DFT results

a-GaZnO (Ga:Zn = 1:2), Ga atom (with a share of the trapped electrons; neighbours O at 1.85, 1.91 and 1.99 Å; nearest metal Ga at 2.42 Å; 1.72 Å from the defect) at an O vacancy (charge 0; the missing O was bonded to 2 Ga and 2 Zn; nearest metals Ga at 1.6 Å, Ga at 1.7 Å, Zn at 2.6 Å, Zn at 2.8 Å and Zn at 3.3 Å)
functional: r²SCAN
remark: not checked against measurements; a learned potential made the glass; includes a lasting rearrangement of the glass; with the core hole its sign may differ
initial-state Ga 1s binding-energy shift (relative to its element's mean in the defect-free film): 0.20 eV
initial-state Ga 1s binding-energy shift (relative to the same atom without the defect): -0.38 eV

low-density amorphous InGaZnO4 (4.75 g/cm³), Ga atom (bonded to 4 O; 3.88 Å from the defect) at an O vacancy (charge 0; the missing O was bonded to 2 In and 1 Ga; nearest metals Ga at 1.4 Å, In at 1.7 Å, In at 2.3 Å, Ga at 3.3 Å and Zn at 3.8 Å)
functional: r²SCAN
remark: not checked against measurements; a learned potential made the glass; with the core hole its sign may differ
initial-state Ga 1s binding-energy shift (relative to its element's mean in the defect-free film): 0.11 eV
initial-state Ga 1s binding-energy shift (relative to the same atom without the defect): 0.07 eV

amorphous In-Ga-Zn-O (In:Ga:Zn = 4:2:3), Ga atom (with a share of the trapped electrons; neighbours O at 1.87, 1.90 and 1.97 Å; nearest metal In at 2.65 Å; 1.51 Å from the defect) at an O vacancy (charge 0; the missing O was bonded to 1 In and 2 Ga; nearest metals Ga at 1.5 Å, In at 1.7 Å, Ga at 2.9 Å, In at 3.0 Å and Zn at 3.2 Å)
functional: r²SCAN
remark: not checked against measurements; a learned potential made the glass; with the core hole its sign may differ
initial-state Ga 1s binding-energy shift (relative to its element's mean in the defect-free film): 0.18 eV
initial-state Ga 1s binding-energy shift (relative to the same atom without the defect): 0.19 eV

amorphous In-Ga-Zn-O (In:Ga:Zn = 2:1:3), Ga atom (bonded to 4 O; 3.30 Å from the defect) at interstitial H (charge +1; as a hydroxyl; nearest metals Zn at 2.3 Å, In at 2.3 Å, Zn at 2.4 Å, Ga at 2.7 Å and Zn at 3.0 Å)
functional: r²SCAN
remark: not checked against measurements; a learned potential made the glass; without the cell's charged background, about 0.2 eV higher per unit of positive charge; with the core hole its sign may differ
initial-state Ga 1s binding-energy shift (relative to its element's mean in the defect-free film): 0.28 eV
initial-state Ga 1s binding-energy shift (relative to the same atom without the defect): 0.09 eV

a-GaZnO (Ga:Zn = 5:1), Ga atom (with a share of the trapped electrons; neighbours O at 1.84, 1.95 and 1.95 Å; nearest metal Ga at 2.41 Å; 2.42 Å from the defect) at interstitial H (charge -1; as a hydroxyl; nearest metals Ga at 2.3 Å, Ga at 2.4 Å, Ga at 2.4 Å, Ga at 2.9 Å and Ga at 3.0 Å)
functional: r²SCAN
remark: not checked against measurements; a learned potential made the glass; metals trap two of the electrons, and in HSE06 such forms are almost never as stable as charge +1; without the cell's charged background, about 0.2 eV higher per unit of positive charge; with the core hole its sign may differ
initial-state Ga 1s binding-energy shift (relative to its element's mean in the defect-free film): -0.45 eV
initial-state Ga 1s binding-energy shift (relative to the same atom without the defect): 0.15 eV

a-InGaO (In:Ga = 1:5), Ga atom (neighbours O at 1.91, 1.93, 2.00 and 2.10 Å; H at 1.57 Å; nearest metal Ga at 3.09 Å; 1.57 Å from the defect) at an O vacancy holding one H (charge -1; as H on metal; the missing O was bonded to 1 In and 2 Ga; nearest metals Ga at 1.9 Å, In at 2.0 Å, Ga at 2.4 Å, Ga at 3.4 Å and Ga at 3.6 Å)
functional: r²SCAN
remark: not checked against measurements; a learned potential made the glass; metals trap two of the electrons, and in HSE06 such forms are almost never as stable as charge +1; without the cell's charged background, about 0.2 eV higher per unit of positive charge; with the core hole its sign may differ
initial-state Ga 1s binding-energy shift (relative to its element's mean in the defect-free film): 0.03 eV
initial-state Ga 1s binding-energy shift (relative to the same atom without the defect): 0.01 eV

amorphous In-Ga-Zn-O (In:Ga:Zn = 1:3:2), Ga atom (with a share of the trapped electrons; neighbours O at 1.85, 1.89 and 1.95 Å; nearest metal Ga at 2.54 Å; 2.38 Å from the defect) at interstitial H (charge -1; as a hydroxyl; nearest metals Ga at 2.4 Å, In at 2.7 Å, In at 2.8 Å, Ga at 3.1 Å and Zn at 3.4 Å)
functional: r²SCAN
remark: not checked against measurements; a learned potential made the glass; metals trap two of the electrons, and in HSE06 such forms are almost never as stable as charge +1; without the cell's charged background, about 0.2 eV higher per unit of positive charge; with the core hole its sign may differ
initial-state Ga 1s binding-energy shift (relative to its element's mean in the defect-free film): -0.06 eV
initial-state Ga 1s binding-energy shift (relative to the same atom without the defect): 0.20 eV

amorphous In-Ga-Zn-O (In:Ga:Zn = 2:1:1), Ga atom (bonded to 4 O; 3.73 Å from the defect) at interstitial H (charge +1; as a hydroxyl; nearest metals Zn at 2.6 Å, In at 2.6 Å, In at 2.6 Å, Zn at 3.0 Å and Ga at 3.0 Å)
functional: r²SCAN
remark: not checked against measurements; a learned potential made the glass; without the cell's charged background, about 0.2 eV higher per unit of positive charge; with the core hole its sign may differ
initial-state Ga 1s binding-energy shift (relative to its element's mean in the defect-free film): 0.31 eV
initial-state Ga 1s binding-energy shift (relative to the same atom without the defect): 0.08 eV